1. C2Pa2S (#164): r2SCAN meta-GGA density 9.58 g/cm³, energy above competing phases 10 meV/atom, cohesive energy 7.23 eV/atom
2. C2O2Tl (#12): r²SCAN, of the electrons alone refractive index 1.979, birefringence 0.426